Calculated properties

According to r2SCAN+rVV10, an isolated Mn adatom on Al(111) under 3% biaxial compressive strain has a minimum adatom–Al distance at the TS of the lowest-barrier hop of 2.61 angstrom, a saddle-point height over the outermost atom of the clean surface, lowest-energy hopping path of 2.04 angstrom and a magnitude of the adatom's Hirshfeld spin moment at the transition state of the lowest-barrier hop of 4.75 μ_B.